Computed values

Mg2CdHgTe4 in P3m1, no. 156, Ga_Hg, 1 out of 4; hybrid DFT (HSE06) (remark: doubtful); calculated widest gap near the Fermi level: 0.834 eV; net spin moment of the cell: 0.500 μB; largest spin moment on one atom: 0.121 μB
In5GaP6 in C2, no. 5, (1 0 0) surface plane, 6.2 Å thick film; HISS; calculated smallest direct gap: 1.553 eV
Ru5Ni in R32, no. 155, Cu_Ni, 1 out of 4; DFT (r2SCAN); lattice constant a: 4.617 Å; lattice constant c: 12.77 Å; mean distance from the doped site to its 12 nearest neighbours: 2.657 Å; change in volume per atom: 0.356 %
NbMoSe2Te2 in Cm, no. 8, two-dimensional structure, 1 ML; OFR2; density of states within about 0.2 eV of the Fermi level: 0.703 states/eV per atom
Mg2ScSbO6 in R3, no. 146, neutral Sb_Mg (site 2 of 2), periodic cell with 40 atoms; hybrid DFT (HSE06); calculated widest gap near the Fermi level: 3.284 eV; calculated gap between filled and empty levels: 0.000 eV
La2Pd6P, (0001)-oriented film, approximately 11 Å thick, indexed in the ordered unit cell, with Pt on the outermost Pd sites; WC; work function: 4.46 eV
TaO in Pm-3m, no. 221, Sb_Ta, 1 out of 12; DFT-PBEsol; substitution energy: 3.87 eV
Au5Ag in Cmmm, no. 65, Cu_Ag, 1 out of 6; DFT (r2SCAN); lattice constant a: 4.152 Å; lattice constant b: 12.55 Å; lattice constant c: 3.992 Å; mean distance from the doped site to its 12 nearest neighbours: 2.856 Å; change in volume per atom: -0.772 %
wurtzstannite Cu2HgGeS4; SG4 (remark: doubtful: it includes the strain energy of another functional's geometry); energy of formation: -0.28 eV/atom
Mg2GeSiAs4 in I-4, no. 82; MACE-MPA-0+D3(BJ) (machine-learned potential); shear modulus (Hill average): 21.45 GPa; Young's modulus (Hill average): 58.05 GPa; elastic constant C11: 100.5 GPa; elastic constant C12: 64.73 GPa; elastic constant C13: 58.54 GPa; elastic constant C33: 62.48 GPa
alpha-As2Te3 in C2/m, Mo substituting for As (6-fold site), 8.33% Mo; rev-vdW-DF2; calculated gap between filled and empty levels: 0.087 eV
MgSn3Zn2O6 in Pmm2, no. 25, neutral Mg_i, periodic cell with 24 atoms; TASK; calculated widest gap near the Fermi level: 0.552 eV; calculated gap between filled and empty levels: 0.552 eV
HfZrBi in I4mm, neutral Bi vacancy, 27-atom cell, from the pure elements; DFT (r2SCAN); defect formation energy: 3.16 eV
MgCdZn4O6 in Pm, no. 6, neutral v_O (site 5 of 6), 24-atom simulation cell, with respect to the elemental phases; DFT (LDA) (remark: doubtful: it includes the strain energy of another functional's geometry); defect formation energy: 4.78 eV
InPO4 in I41/amd, neutral O vacancy, 36-atom cell, from the pure elements; hybrid DFT (HSE06) (remark: doubtful: it includes the strain energy of another functional's geometry); defect formation energy: 4.57 eV
Ti4NbMo3C4 in R3m, no. 160, neutral Nb_Mo, periodic cell with 24 atoms; r²SCAN+SOC; density of states within about 0.4 eV of the Fermi level: 0.734 states/eV per atom